{"compound": "ScAlIn2O6", "space_group": "R3", "method": "DFT-PBE", "remark": "doubtful: it includes the strain energy of another functional's geometry", "energy relative to the composition-weighted average of ScIn3O6 and ScAl3O6 in their R3 forms [meV atom⁻¹]": 30.98}